Computed values

a constant relaxation time in r2SCAN predicts that RbK2As (Fm-3m) (temperature: 600, doping: 21) has a CRTA Seebeck coefficient α at a p-type doping level of 10²¹ cm⁻³ and 600 K of 245 μV/K. a constant relaxation time in r2SCAN with spin-orbit coupling predicts that NaCl-type CuCl has a CRTA Seebeck coefficient α at a p-type doping level of 10²¹ cm⁻³ and 600 K of 259 μV/K.